First-principles data

compound; symmetry; system; method; remark; result
SrCaLaCu2ZnSi3; C2/m; -; DFT (r2SCAN); -; mean atomic volume 22 Å³/atom
PtZrO4; P-421m; -; DFT (r2SCAN); -; mean atomic volume 12 Å³/atom
Ag3Ga4O8; R-3m; -; DFT (r2SCAN); -; "mass density 6.48 g/cm^3; formation energy with respect to competing phases 85 meV atom⁻¹; cohesive energy E_c 4.25 eV atom⁻¹; N(E_F) 0.32 per eV per atom"
(0001)-oriented PbPa2O6 surface; P-31m; -; r2SCAN+rVV10; -; surface energy σ 0.4 J/m²
Mn4ScN5; Immm; -; DFT-PBEsol; -; ΔH_f -0.6 eV atom⁻¹
Cu3Al2W2O12; Pn-3; (210) surface; r2SCAN+U; may be polar; surface energy σ 1.6 J/m²
Nb7N9; P3121; -; DFT (r2SCAN); -; bulk elastic modulus 260 GPa
(001)-oriented Y2Sc2O surface; P4/mmm; -; r2SCAN+rVV10; -; surface energy σ 1.3 J/m²